Computed values

1. fluorite-type cobalt disilicide (Fm-3m), pressurized to 15 GPa: GFN1-xTB (tight binding) minimum optical phonon frequency ω_min at the Γ point (imaginary modes negative) 381.5 cm-1